Computed values

magnesium monoxide (MgO) (space group #225), complex of a nitrogen-for-oxygen substitution and hydrogen at an interstitial site, lowest formation energy configuration for each q by r2SCAN (remark: the pair may not be bound; not checked against measurements) -> relaxation volume ΔV<sub>rel</sub> of the -2 charge state, Fermi energy at the valence band edge 17.3 Å³, Ω<sub>rel</sub> for q = -2 with E<sub>F</sub> at the conduction-band minimum -2.3 Å³, lowest (most negative or least positive) strain derivative of the formation energy among defect orientations, (001) biaxial tension, charge state -2, Fermi level at the valence band maximum -275 meV/%, biaxial strain coefficient of the defect formation energy ((001) plane, tensile positive), highest value over all orientations, charge state -2, Fermi energy at the valence-band edge -237 meV/%, strain sensitivity of the defect formation energy under [110] uniaxial tensile stress, signed minimum over orientations (q = -2, Fermi level at VBM) -138 meV/%, strain coefficient of the formation energy (tension positive) for uniaxial loading along [110] with free lateral relaxation, most positive over orientations, charge -2, Fermi level at E<sub>V</sub> -108 meV/%
tantalum(IV) carbide (TaC) (space group #225), H bound to the Ta vacancy, H adjacent to 1 C by r2SCAN (remark: rough, from a coarse k-mesh) -> relaxation volume -1.1 Å³
ZrSiO4 (space group I41/amd), F on O's site next to interstitial H, in its lowest form at each charge by r2SCAN (remark: not checked against measurements) -> relaxation volume in charge state 0 2.3 Å³, slope of the defect formation energy versus biaxial strain in the (001) plane (tensile positive) for charge state 0 -3 meV/%, dE_f/dε for uniaxial stress ∥ [100] (ε > 0 in tension, q = 0, min. over orientations) -7 meV/%, rate of change of the formation energy with uniaxial-stress tensile strain along [100], q = 0, highest value over orientations 5 meV/%
elemental tantalum (Ta) (space group #229), substitutional titanium by r2SCAN (remark: the same calculation in PBEsol missed its lab check) -> relaxation volume -1.0 Å³, slope of the defect formation energy versus biaxial strain in the (110) plane (tensile positive) 12 meV/%, strain derivative of the defect formation energy under uniaxial tension along [100] 3 meV/%
wurtzite gallium mononitride (space group #186), complex of a phosphorus-for-nitrogen substitution and hydrogen at an interstitial site, lowest formation energy configuration for each q by DD-r²SCAN (remark: not checked against measurements) -> relaxation volume ΔV<sub>rel</sub> of the -1 charge state, Fermi energy at the valence band edge 18.2 Å³, Ω<sub>rel</sub> for q = -1 with E<sub>F</sub> at the conduction-band minimum 12.1 Å³, change in formation energy per unit tensile biaxial strain in the (001) plane for charge state -1 with the Fermi level at the valence band maximum -290 meV/%, strain sensitivity of the defect formation energy under [100] uniaxial tensile stress, signed minimum over orientations (q = -1, Fermi level at VBM) -99 meV/%, strain coefficient of the formation energy (tension positive) for uniaxial loading along [100] with free lateral relaxation, most positive over orientations, charge -1, Fermi level at E<sub>V</sub> -97 meV/%
4H-carborundum (space group #186), technetium-for-silicon substitution, lowest formation energy configuration for each q by DD-r²SCAN (remark: not checked against measurements) -> relaxation volume ΔV<sub>rel</sub> of the -1 charge state, Fermi energy at the valence band edge 7.0 Å³, Ω<sub>rel</sub> for q = -1 with E<sub>F</sub> at the conduction-band minimum 6.5 Å³, change in formation energy per unit tensile biaxial strain in the (001) plane for charge state -1 with the Fermi level at the valence band maximum -156 meV/%, slope of defect formation energy vs. tensile strain, uniaxial stress along [100], charge -1, Fermi level at the valence band edge -62 meV/%
bixbyite In2O3 (space group Ia-3), Rh on In's site, in its lowest form at each charge by DD-r²SCAN (remark: not checked against measurements) -> relaxation volume ΔV<sub>rel</sub> of the +2 charge state, Fermi energy at the valence band edge -4.0 Å³, Ω<sub>rel</sub> for q = +2 with E<sub>F</sub> at the conduction-band minimum 7.4 Å³
baddeleyite-type hafnium dioxide, silver at an interstitial site, lowest formation energy configuration for each q by DD-r²SCAN (remark: not checked against measurements) -> relaxation volume ΔV<sub>rel</sub> of the +1 charge state, Fermi energy at the valence band edge 11.3 Å³, Ω<sub>rel</sub> for q = +1 with E<sub>F</sub> at the conduction-band minimum 12.5 Å³, change in formation energy per unit tensile biaxial strain in the (001) plane for charge state +1 with the Fermi level at the valence band maximum -169 meV/%, slope of defect formation energy vs. tensile strain, uniaxial stress along [100], charge +1, Fermi level at the valence band edge -51 meV/%
α-quartz germanium oxide, silicon-for-germanium substitution, lowest formation energy configuration for each q by r2SCAN (remark: not checked against measurements) -> relaxation volume in charge state 0 -3.3 Å³, slope of the defect formation energy versus biaxial strain in the (001) plane (tensile positive) for charge state 0 4 meV/%, dE_f/dε for uniaxial stress ∥ [100] (ε > 0 in tension, q = 0, min. over orientations) -2 meV/%, rate of change of the formation energy with uniaxial-stress tensile strain along [100], q = 0, highest value over orientations 3 meV/%
Al3Ni (space group Pnma), interstitial C by r2SCAN -> relaxation volume in a 192-site supercell 5.5 Å³, distance from the point-defect atom to the closest aluminum atom 1.99 Å, QTAIM charge of the C defect atom -2.88 e
β-trisilicon tetranitride, complex of a germanium-for-silicon substitution and the silicon vacancy, lowest formation energy configuration for each q by r2SCAN (remark: not checked against measurements) -> relaxation volume ΔV<sub>rel</sub> of the -2 charge state, Fermi energy at the valence band edge 2.7 Å³, Ω<sub>rel</sub> for q = -2 with E<sub>F</sub> at the conduction-band minimum -2.0 Å³, change in formation energy per unit tensile biaxial strain in the (001) plane for charge state -2 with the Fermi level at the valence band maximum 19 meV/%, strain sensitivity of the defect formation energy under [100] uniaxial tensile stress, signed minimum over orientations (q = -2, Fermi level at VBM) -43 meV/%, strain coefficient of the formation energy (tension positive) for uniaxial loading along [100] with free lateral relaxation, most positive over orientations, charge -2, Fermi level at E<sub>V</sub> 93 meV/%
zinc-blende AlAs (space group F-43m), C on As's site next to a vacancy of As, in its lowest form at each charge by HSE06 (remark: not checked against measurements) -> relaxation volume ΔV<sub>rel</sub> of the +2 charge state, Fermi energy at the valence band edge -12.3 Å³, Ω<sub>rel</sub> for q = +2 with E<sub>F</sub> at the conduction-band minimum -19.2 Å³, lowest (most negative or least positive) strain derivative of the formation energy among defect orientations, (001) biaxial tension, charge state +2, Fermi level at the valence band maximum 23 meV/%, biaxial strain coefficient of the defect formation energy ((001) plane, tensile positive), highest value over all orientations, charge state +2, Fermi energy at the valence-band edge 80 meV/%, strain sensitivity of the defect formation energy under [110] uniaxial tensile stress, signed minimum over orientations (q = +2, Fermi level at VBM) -11 meV/%, strain coefficient of the formation energy (tension positive) for uniaxial loading along [110] with free lateral relaxation, most positive over orientations, charge +2, Fermi level at E<sub>V</sub> 41 meV/%
HfAl (space group #63), aluminum on the hafnium site by r2SCAN -> relaxation volume in a 192-site supercell -4.8 Å³, distance from the point-defect atom to the closest aluminum atom 2.65 Å, Al defect-atom offset from the site center, Δr 0.32 Å
cubic diamond (carbon), hydrogen at an interstitial site, lowest formation energy configuration for each q by DD-r²SCAN -> relaxation volume in charge state 0 4.9 Å³, slope of the defect formation energy versus biaxial strain in the (001) plane (tensile positive) for charge state 0 -256 meV/%, dE_f/dε for uniaxial stress ∥ [110] (ε > 0 in tension, q = 0, min. over orientations) -237 meV/%, rate of change of the formation energy with uniaxial-stress tensile strain along [110], q = 0, highest value over orientations -17 meV/%
HfZrO4 (space group Pc), interstitial H next to interstitial O, an ordered alloy, in its lowest form at each charge by DD-r²SCAN (remark: not checked against measurements) -> relaxation volume ΔV<sub>rel</sub> of the -3 charge state, Fermi energy at the valence band edge 11.2 Å³, Ω<sub>rel</sub> for q = -3 with E<sub>F</sub> at the conduction-band minimum 4.7 Å³, change in formation energy per unit tensile biaxial strain in the (001) plane for charge state -3 with the Fermi level at the valence band maximum -80 meV/%, slope of defect formation energy vs. tensile strain, uniaxial stress along [100], charge -3, Fermi level at the valence band edge 74 meV/%
rhombohedral LaAlO3 (space group R-3c), Si on Al's site, in its lowest form at each charge by DD-r²SCAN (remark: rough, as the host's stress is far from linear; not checked against measurements) -> relaxation volume ΔV<sub>rel</sub> of the +1 charge state, Fermi energy at the valence band edge -4.5 Å³, Ω<sub>rel</sub> for q = +1 with E<sub>F</sub> at the conduction-band minimum -5.8 Å³, change in formation energy per unit tensile biaxial strain in the (001) plane for charge state +1 with the Fermi level at the valence band maximum 100 meV/%, slope of defect formation energy vs. tensile strain, uniaxial stress along [100], charge +1, Fermi level at the valence band edge 23 meV/%
hcp Ru (space group P63/mmc), Ni on Ru's site by r2SCAN (remark: the same calculation in PBEsol missed its lab check) -> relaxation volume -2.4 Å³, slope of the defect formation energy versus biaxial strain in the (001) plane (tensile positive) 75 meV/%, strain derivative of the defect formation energy under uniaxial tension along [100] 28 meV/%
CsCl-type ruthenium monoaluminide, antimony-for-aluminum substitution by r2SCAN (remark: not checked against measurements) -> relaxation volume 6.2 Å³, slope of the defect formation energy versus biaxial strain in the (001) plane (tensile positive) -91 meV/%, strain derivative of the defect formation energy under uniaxial tension along [100] -31 meV/%
calcium disilicide (CaSi<sub>2</sub>) (space group #166), carbon-for-silicon substitution, Si 6c site with nearest-neighbor Si at 2.43 Å by r2SCAN -> relaxation volume in a 192-site supercell -19.4 Å³, distance from the point-defect atom to the closest silicon atom 2.00 Å, C defect-atom offset from the site center, Δr 0.31 Å, QTAIM charge of the C defect atom -2.40 e
monoclinic zirconium oxide (space group #14), hydrogen at an interstitial site, lowest formation energy configuration for each q by HSE06 (remark: not checked against measurements) -> relaxation volume ΔV<sub>rel</sub> of the -1 charge state, Fermi energy at the valence band edge 2.8 Å³, Ω<sub>rel</sub> for q = -1 with E<sub>F</sub> at the conduction-band minimum 3.3 Å³, change in formation energy per unit tensile biaxial strain in the (001) plane for charge state -1 with the Fermi level at the valence band maximum -101 meV/%, slope of defect formation energy vs. tensile strain, uniaxial stress along [100], charge -1, Fermi level at the valence band edge -78 meV/%
TiAl3 (space group I4/mmm), F migration by the interstitial mechanism, at the highest saddle for diffusion in three dimensions, F next to 1 Al and 2 Ti by r2SCAN (remark: rough, from a coarse k-mesh) -> relaxation volume 12.6 Å³
α-quartz silicon(IV) oxide (space group #154), gold at an interstitial site, lowest formation energy configuration for each q by HSE06 (remark: energies and stresses disagree on it; not checked against measurements) -> relaxation volume ΔV<sub>rel</sub> of the +2 charge state, Fermi energy at the valence band edge 9.4 Å³, Ω<sub>rel</sub> for q = +2 with E<sub>F</sub> at the conduction-band minimum 43.1 Å³
alpha-aluminium oxide, ruthenium-for-aluminum substitution, lowest formation energy configuration for each q by HSE06 (remark: not checked against measurements) -> relaxation volume in charge state 0 6.3 Å³
nickel monoaluminide (NiAl) (space group #221), carbon diffusing interstitially, C surrounded by 2 Ni and 2 Al at the rate-determining saddle point for three-dimensional diffusion by r2SCAN (remark: rough, from a coarse k-mesh) -> relaxation volume 10.5 Å³
zinc-blende ZnS (space group F-43m), N on S's site, in its lowest form at each charge by HSE06 (remark: not checked against measurements) -> relaxation volume ΔV<sub>rel</sub> of the -1 charge state, Fermi energy at the valence band edge -19.9 Å³, Ω<sub>rel</sub> for q = -1 with E<sub>F</sub> at the conduction-band minimum -30.0 Å³, change in formation energy per unit tensile biaxial strain in the (001) plane for charge state -1 with the Fermi level at the valence band maximum 77 meV/%, slope of defect formation energy vs. tensile strain, uniaxial stress along [110], charge -1, Fermi level at the valence band edge 39 meV/%
zinc-blende SiGe (space group F-43m), Cd on Si's site, an ordered alloy, in its lowest form at each charge by DD-r²SCAN (remark: not checked against measurements) -> relaxation volume ΔV<sub>rel</sub> of the -1 charge state, Fermi energy at the valence band edge 11.3 Å³, Ω<sub>rel</sub> for q = -1 with E<sub>F</sub> at the conduction-band minimum 13.9 Å³, change in formation energy per unit tensile biaxial strain in the (001) plane for charge state -1 with the Fermi level at the valence band maximum -79 meV/%, strain sensitivity of the defect formation energy under [110] uniaxial tensile stress, signed minimum over orientations (q = -1, Fermi level at VBM) -65 meV/%, strain coefficient of the formation energy (tension positive) for uniaxial loading along [110] with free lateral relaxation, most positive over orientations, charge -1, Fermi level at E<sub>V</sub> -12 meV/%
tetragonal rutile tin(IV) oxide, magnesium-for-tin substitution, lowest formation energy configuration for each q by HSE06 (remark: not checked against measurements) -> relaxation volume ΔV<sub>rel</sub> of the -2 charge state, Fermi energy at the valence band edge 2.0 Å³, Ω<sub>rel</sub> for q = -2 with E<sub>F</sub> at the conduction-band minimum -15.7 Å³, change in formation energy per unit tensile biaxial strain in the (001) plane for charge state -2 with the Fermi level at the valence band maximum -50 meV/%, slope of defect formation energy vs. tensile strain, uniaxial stress along [100], charge -2, Fermi level at the valence band edge -10 meV/%
cubic gallium monophosphide, complex of a nitrogen-for-phosphorus substitution and an oxygen-for-phosphorus substitution, lowest formation energy configuration for each q by HSE06 (remark: not checked against measurements) -> relaxation volume ΔV<sub>rel</sub> of the -1 charge state, Fermi energy at the valence band edge -36.0 Å³, Ω<sub>rel</sub> for q = -1 with E<sub>F</sub> at the conduction-band minimum -32.8 Å³, lowest (most negative or least positive) strain derivative of the formation energy among defect orientations, (001) biaxial tension, charge state -1, Fermi level at the valence band maximum 168 meV/%, biaxial strain coefficient of the defect formation energy ((001) plane, tensile positive), highest value over all orientations, charge state -1, Fermi energy at the valence-band edge 327 meV/%, strain sensitivity of the defect formation energy under [110] uniaxial tensile stress, signed minimum over orientations (q = -1, Fermi level at VBM) 19 meV/%, strain coefficient of the formation energy (tension positive) for uniaxial loading along [110] with free lateral relaxation, most positive over orientations, charge -1, Fermi level at E<sub>V</sub> 162 meV/%
beta-Ga2O3 (space group C2/m), Sr on Ga's site, in its lowest form at each charge by DD-r²SCAN (remark: not checked against measurements) -> relaxation volume ΔV<sub>rel</sub> of the -1 charge state, Fermi energy at the valence band edge 17.7 Å³, Ω<sub>rel</sub> for q = -1 with E<sub>F</sub> at the conduction-band minimum 10.5 Å³, change in formation energy per unit tensile biaxial strain in the (001) plane for charge state -1 with the Fermi level at the valence band maximum -357 meV/%, slope of defect formation energy vs. tensile strain, uniaxial stress along [100], charge -1, Fermi level at the valence band edge -70 meV/%
nickel (Ni) (space group #225), complex of substitutional ruthenium and a lattice vacancy, at the global minimum of its migration energy profile by RPBE (remark: a rival form or path lies close; this method missed its lab check) -> relaxation volume -0.1 Å³
sinoite (disilicon dinitride oxide), nitrogen on the oxygen site, lowest formation energy configuration for each q by r2SCAN (remark: not checked against measurements) -> relaxation volume ΔV<sub>rel</sub> of the -1 charge state, Fermi energy at the valence band edge 4.9 Å³, Ω<sub>rel</sub> for q = -1 with E<sub>F</sub> at the conduction-band minimum -5.7 Å³, change in formation energy per unit tensile biaxial strain in the (001) plane for charge state -1 with the Fermi level at the valence band maximum -107 meV/%, slope of defect formation energy vs. tensile strain, uniaxial stress along [100], charge -1, Fermi level at the valence band edge -92 meV/%
c-elemental silicon, complex of substitutional aluminum and substitutional aluminum, lowest formation energy configuration for each q by HSE06 -> relaxation volume in charge state 0 12.3 Å³, slope of the defect formation energy versus biaxial strain in the (001) plane (tensile positive) for charge state 0 -95 meV/%, dE_f/dε for uniaxial stress ∥ [110] (ε > 0 in tension, q = 0, min. over orientations) -89 meV/%, rate of change of the formation energy with uniaxial-stress tensile strain along [110], q = 0, highest value over orientations 1 meV/%